DFT results

Within DFT (PBEsol), a neutral N vacancy (site 3 of 5) in Ga2Al4N5As (space group #8) (24-atom cell) is found to have an average DOS within approximately ±0.4 eV of the Fermi level of 0.126 states/eV per atom.
Within DFT (r2SCAN), an Os dopant on a Fe site (site 3 of 4) in Fe13Si3 (space group #221) (1 in 26) is found to have an average DOS within approximately ±0.4 eV of the Fermi level of 0.701 states/eV per atom, a spin polarization near EF of -43.25 %, a net spin magnetization integrated over the cell of 61.86 μB and a max. atomic spin moment ms of 2.848 μB.
A Li dopant on a Ga site in Ta2GaC MAX phase (space group #194) (1 in 8) was studied in DFT (r2SCAN), where its average DOS within approximately ±0.4 eV of the Fermi level equals 0.331 states/eV per atom.
Within PBEsol+SOC, Mg6LaCu2 (space group #123) (remark: doubtful: the k-mesh, or the interpolation on it, may be too coarse) is found to have an average DOS within approximately ±0.4 eV of the Fermi level of 0.569 states/eV per atom.
A neutral vanadium vacancy in TiNbV (space group #129) (24-atom cell) was studied in r²SCAN+D3(BJ)-ATM, where its average DOS within approximately ±0.4 eV of the Fermi level equals 1.358 states/eV per atom.
Within r²SCAN+rVV10, a neutral Sn vacancy in MnCo2Sn (space group #123) (32-atom cell) is found to have an average DOS within approximately ±0.4 eV of the Fermi level of 0.498 states/eV per atom, a spin polarization near EF of -17.04 %, a net spin magnetization integrated over the cell of 50.29 μB and a max. atomic spin moment ms of 3.644 μB.
A Sb dopant on a Ge site in NbNiGe (space group #139) (1 in 10) was studied in r²SCAN+SOC, where its average DOS within approximately ±0.4 eV of the Fermi level equals 0.618 states/eV per atom.
The neutral H interstitial in NbTi2C3 (space group #164) (24-atom cell) was studied in hybrid DFT (HSE06), where its average DOS within approximately ±0.4 eV of the Fermi level equals 0.205 states/eV per atom.
A W dopant on a Nb site in Hf3NbMo2N6 (space group #146) (1 in 4) was studied in DFT (PBEsol), where its average DOS within approximately ±0.4 eV of the Fermi level equals 0.256 states/eV per atom.
CoCuAl6 (space group Pmmm) was studied in DFT (PBEsol), where its average DOS within approximately ±0.4 eV of the Fermi level equals 0.454 states/eV per atom.
Hf4ZrS9Te (space group P3m1) was studied in r²SCAN+rVV10+SOC, where its average DOS within approximately ±0.4 eV of the Fermi level equals 0.186 states/eV per atom.
A Zn dopant on a Mg site in MgCu5 (space group #191) (1 in 6) was studied in AM05, where its average DOS within approximately ±0.4 eV of the Fermi level equals 0.325 states/eV per atom.
Within optB88-vdW, a Pd dopant on an Au site in Zr2AuAl2 (space group #12) (25% Pd) is found to have an average DOS within approximately ±0.4 eV of the Fermi level of 0.691 states/eV per atom.
Neutral antisite Pd on the Sc sublattice (next to 12 Cu and 4 Sc) in Sc3PdCu8 (space group #156) (36-atom cell) was studied in HISS, where its average DOS within approximately ±0.4 eV of the Fermi level equals 0.423 states/eV per atom.
Zr substituting for Pu in PuH3 (space group P-3m1) (1 in 12) was studied in EV93, where its average DOS within approximately ±0.4 eV of the Fermi level equals 0.710 states/eV per atom, its spin polarization near EF equals 6.55 %, its net spin magnetization integrated over the cell equals 4.569 μB and its max. atomic spin moment ms equals 5.016 μB.
Within MS1, Fe5S4 (space group #87) is found to have an average DOS within approximately ±0.4 eV of the Fermi level of 0.497 states/eV per atom, a spin polarization near EF of 34.65 % and a max. atomic spin moment ms of 1.156 μB.